{"compound": "orthorhombic ZnSiN2(1 0 0) surface", "system": "5.3 Å thick layer", "method": "GGA-PBE", "CBM depth below vacuum [eV]": 3.31}
{"compound": "Bi2Th(1 0 0) surface", "space_group": "P4/nmm, No. 129", "system": "4.5 Å thick layer", "method": "r2SCAN meta-GGA", "average nearest-neighbor distance ⟨dNN⟩ [Å]": 3.121, "slab thickness between the outermost nuclei [Å]": 3.919, "minimum interatomic distance [Å]": 3.106}
{"compound": "Zn2SrBaO2S2(0 1 0) surface", "space_group": "Amm2, No. 38", "system": "7.7 Å thick layer", "method": "r2SCAN meta-GGA", "calculated VBM–CBM gap [eV]": 2.46}
{"compound": "Ta2O5(0 1 0) surface", "space_group": "Pmmn, No. 59", "system": "6.5 Å thick layer", "method": "GGA-PBEsol", "surface energy [J m-2]": 0.77}